Cerium substituting for aluminum (CeAl) in YAl3N4 (yttrium aluminum nitride) (space group Cm, No. 8) (chemically ordered alloy, 2a site, 4 N neighbors, mean bond length 1.96 Å) was studied in DD-RSH-CAM, where its r_min(Ce–N), charge state q = +1 equals 2.16 Å, its off-center distance of the Ce dopant, charge state +1 equals 0.07 Å, its r_min(Ce–N), charge state q = 0 equals 2.30 Å, its off-center distance of the Ce dopant, charge state 0 equals 0.06 Å, its r_min(Ce–N), charge state q = -3 equals 2.30 Å and its off-center distance of the Ce dopant, charge state -3 equals 0.17 Å.